Computed values

clean RuAl(110) slab, Br atom (bonded to Si; one of 2 alike) of intact adsorbed SiBr4, coverage 1.00 per nm² | r²SCAN on r²SCAN+rVV10 geometries (remark: at best metastable, as a reacted form is lower; a charge-transfer final state, so the main line may lie higher) | QTAIM charge of Br in the presence of the core hole, including the hole's charge -0.06 e | ΔN_Bader of the adsorbate (core-hole state minus ground state, overestimates charge transfer) 0.90
α-Al2O3 (0001) (hydroxylated, bridging OH: 15.3 nm⁻²), Br atom (no bond to the surface; accepting 3 H bonds from O) of reacted HBr (split into Br (with no bond to the surface) and H (on O)), coverage 0.73 per nm² | r²SCAN on r²SCAN+rVV10 geometries (remark: other products may be lower) | atoms-in-molecules (AIM) charge on Br in the ground state -0.73 e | QTAIM charge of Br in the presence of the core hole, including the hole's charge 0.08 e | ΔN_Bader of the adsorbate (core-hole state minus ground state, overestimates charge transfer) 0.18
(101) surface of α-cristobalite SiO2 with a single-silanol density of 4.9 nm⁻², Br atom (in Br2HHfO; bonded to Hf; one of 2 alike) of the adsorbed product of the step O-HfBr3* + H2O → O-HfBr2(OH)* + HBr (earlier: HfBr4 binds at O-H and loses Br as HBr), coverage 0.61 per nm² | r²SCAN on r²SCAN+rVV10 geometries (remark: the product may have lower forms) | atoms-in-molecules (AIM) charge on Br in the ground state -0.60 e | QTAIM charge of Br in the presence of the core hole, including the hole's charge 0.14 e | ΔN_Bader of the adsorbate (core-hole state minus ground state, overestimates charge transfer) 0.13 | range of initial-state Br 3d5/2 core-level shifts among like atoms (max − min) 0.32 eV
clean Ru(0001) surface, Br atom (in BrSi; bonded to Si) of reacted SiBr4 (split into BrSi (on Ru) and 3 × Br (on Ru)), coverage 0.99 per nm² | r²SCAN on r²SCAN+rVV10 geometries (remark: other products may be lower) | atoms-in-molecules (AIM) charge on Br in the ground state -0.67 e | QTAIM charge of Br in the presence of the core hole, including the hole's charge -0.05 e | ΔN_Bader of the adsorbate (core-hole state minus ground state, overestimates charge transfer) 0.96